formula, symmetry, case, method, remark, "lowest principal value of the elastic dipole (positive if it expands the crystal) (charge +2, Fermi level at the valence band top) [eV]", "middle principal value of the elastic dipole (positive if it expands the crystal) (charge +2, Fermi level at the valence band top) [eV]", "highest principal value of the elastic dipole (positive if it expands the crystal) (charge +2, Fermi level at the valence band top) [eV]"
InGaZnO4 (IGZO), "P2/m, No. 10", "interstitial platinum (Pt_i), cation-ordered structure, lowest-energy configuration along the migration path", r²SCAN, a rival form or path lies close; not checked against measurements, 19.6, 25.3, 34.1